First-principles data

r2SCAN+rVV10 predicts that Hf<sub>0.5</sub>Zr<sub>0.5</sub>O<sub>2</sub>:(Y,Ta) in the polar Pca2₁ phase, on 12.5% and 12.5% of cation sites respectively (stress-free, one quasi-random Hf12Zr12Y4Ta4O64 cell) has a mean BEC of Y of 4.00 e, a mean BEC of Hf of 5.26 e, a mean BEC of Zr of 5.35 e, a mean BEC of Ta of 6.25 e and a mean BEC of O of -2.63 e.